First-principles data

With ωB97X-D3(BJ), we obtain for the transition state of the gas-phase oxidative addition Rh(EtCp) + SiH4 → RhH(EtCp)(SiH3) (elementary step 2/2, S = 1 spin surface) a Si-H distance (bond that the reaction breaks) of 2.55 Å, a Si-H Mayer bond order (bond that the reaction breaks) of 0.11, a Rh-Si distance (bond that the reaction forms) of 2.31 Å, a Rh-Si Mayer bond order (bond that the reaction forms) of 0.98, a Rh-H distance (bond that the reaction forms) of 1.61 Å and a Rh-H Mayer bond order (bond that the reaction forms) of 0.84. With DFT (r2SCAN), we obtain for an In atom (bonded to 5 O; to 4 O without the defect; 3.98 Å from the defect) at an O vacancy (charge +2; the missing O was bonded to 1 Ga and 3 Zn; nearest metals Ga at 1.8 Å, Zn at 2.0 Å, Zn at 2.2 Å, Zn at 2.7 Å and In at 3.6 Å) in amorphous In-Ga-Zn oxide (In:Ga:Zn = 2:1:2) (remark: such values missed their lab check, which had only other elements; a learned potential made the glass) a quadrupole coupling C_Q of ¹¹⁵In of -268 MHz and a field-gradient asymmetry η of 0.35.